First-principles data

| Crystal | Space group | Case | Method | E_form [eV atom⁻¹] |
|---|---|---|---|---|
| hexagonal tantalum aluminum carbide (Ta₃AlC₂) | P6₃/mmc | - | DFT (PBEsol) | -0.64 |
| tetragonal Si₂BP | I-42d | - | r2SCAN+rVV10 | -0.21 |
| tetragonal strontium lanthanum nickel oxide (SrLaNiO₄) | I4mm | - | r2SCAN meta-GGA | -2.65 |
| orthorhombic thallium indium iodide (TlIn₂I₃) | Cmcm | - | r2SCAN+rVV10 | -0.58 |
| monoclinic strontium aluminum arsenide (Sr₃Al₂As₄) | C2/c | - | r2SCAN+rVV10 | -1.17 |
| orthorhombic titanium sulfide (TiS₅) | Cmcm | - | r2SCAN+D4 | -0.67 |
| monoclinic Mg₃Au₆Cd intermetallic | P2₁/m | - | r2SCAN meta-GGA | -0.44 |
| IrGa2 | Fm-3m | - | r2SCAN meta-GGA | -0.43 |
| monoclinic lanthanum indium sulfide (LaIn₃S₆) | P2₁/m | - | r2SCAN+rVV10 | -1.20 |
| Ag2MgSiS4 | I-42m | - | HSE06+D3 | -0.75 |
| triclinic zirconium tin oxide (Zr₃SnO₈) | P1 | non-spin-polarized | r2SCAN meta-GGA | -3.24 |
| rhombohedral CuGeAsS | R3m | - | r2SCAN meta-GGA | -0.27 |
| tetragonal silver indium aluminum sulfide (Ag₇InAl₈S₁₆) | I-4 | - | r2SCAN meta-GGA | -0.88 |
| rhombohedral GaGeSe | R-3m | - | r2SCAN+D4 | -0.45 |
| monoclinic yttrium molybdenum oxide (Y₂Mo₃O₁₂) | C2/c | - | r2SCAN+U | -2.63 |
| orthorhombic strontium aluminum silicide (Sr₃Al₂Si₂) | Immm | - | r2SCAN meta-GGA | -0.48 |